compound & symmetry & functional & result \\
\hline
orthorhombic HfMoGa₂ & Pnma & DFT (r2SCAN) & (ρλ)_max (worst transport axis) 36.5 ×10⁻¹⁶ Ω m² \\
MnFeAl4 & P4/mmm & DFT (r2SCAN) & (ρλ)_max (worst transport axis) 580 ×10⁻¹⁶ Ω m² \\
orthorhombic W₂NiIr & Pmmm & DFT (r2SCAN) & (ρλ)_max (worst transport axis) 12.0 ×10⁻¹⁶ Ω m² \\
monoclinic CoPt₃Ge₄ & Pm & DFT (r2SCAN) & (ρλ)_max (worst transport axis) 29.4 ×10⁻¹⁶ Ω m² \\
orthorhombic VMo₂B₄ & Immm & DFT (r2SCAN) & (ρλ)_max (worst transport axis) 12.1 ×10⁻¹⁶ Ω m² \\
hexagonal Ho₅Sb₃ & P6₃/mcm & r2SCAN+rVV10 & (ρλ)_max (worst transport axis) 32.4 ×10⁻¹⁶ Ω m²; spin polarization of the current 12 % \\
Hf3B3C & Cmcm & DFT (r2SCAN) & (ρλ)_max (worst transport axis) 34.0 ×10⁻¹⁶ Ω m² \\
orthorhombic SrCa₂Ga & Pnma & DFT (r2SCAN) & (ρλ)_max (worst transport axis) 82.3 ×10⁻¹⁶ Ω m²; spin polarization of the current 61 % \\
YZr2B6 & P6/mmm & DFT (r2SCAN) & (ρλ)_max (worst transport axis) 18.1 ×10⁻¹⁶ Ω m² \\
orthorhombic Cu₃Zn₅ & Cmmm & DFT (r2SCAN) & (ρλ)_max (worst transport axis) 8.95 ×10⁻¹⁶ Ω m² \\
tetragonal MgRh₂Si₂ & I4/mmm & DFT (r2SCAN) & (ρλ)_max (worst transport axis) 15.6 ×10⁻¹⁶ Ω m² \\
tetragonal CaPtAl₆ & P4/mmm & DFT (r2SCAN) & (ρλ)_max (worst transport axis) 19.2 ×10⁻¹⁶ Ω m² \\
Mg5In8Sn & I-4 & DFT (r2SCAN) & (ρλ)_max (worst transport axis) 24.4 ×10⁻¹⁶ Ω m² \\
V2Pd8Pt & C2/m & DFT (r2SCAN) & (ρλ)_max (worst transport axis) 18.8 ×10⁻¹⁶ Ω m²; spin polarization of the current -18 % \\
orthorhombic LaCe₂Rh₂Pd₂Si₄ & Immm & DFT (r2SCAN) & (ρλ)_max (worst transport axis) 32.4 ×10⁻¹⁶ Ω m² \\
tetragonal Y₅Al & P4/mmm & DFT (r2SCAN) & (ρλ)_max (worst transport axis) 175 ×10⁻¹⁶ Ω m² \\
Ba3PdPt & C2/m & DFT (r2SCAN) & (ρλ)_max (worst transport axis) 63.8 ×10⁻¹⁶ Ω m² \\
MgZnAl3 & P21/m & DFT (r2SCAN) & (ρλ)_max (worst transport axis) 11.3 ×10⁻¹⁶ Ω m² \\
tetragonal BaPd₄Si₂ & P4₂/mnm & DFT (r2SCAN) & (ρλ)_max (worst transport axis) 16.4 ×10⁻¹⁶ Ω m² \\
orthorhombic CoNi₅Al₆ & Cmmm & DFT (r2SCAN) & (ρλ)_max (worst transport axis) 15.7 ×10⁻¹⁶ Ω m² \\
orthorhombic ScMnNi & Imma & DFT (r2SCAN) & (ρλ)_max (worst transport axis) 22.1 ×10⁻¹⁶ Ω m²; spin polarization of the current 24 % \\
tetragonal Ta₂FeNi₉ & P4/mmm & DFT (r2SCAN) & (ρλ)_max (worst transport axis) 33.0 ×10⁻¹⁶ Ω m²; spin polarization of the current -3 % \\
Zr3Ni12Al & P4/mmm & DFT (r2SCAN) & (ρλ)_max (worst transport axis) 66.5 ×10⁻¹⁶ Ω m²; spin polarization of the current 14 % \\
YIrSi & Pnma & DFT (r2SCAN) & (ρλ)_max (worst transport axis) 38.4 ×10⁻¹⁶ Ω m² \\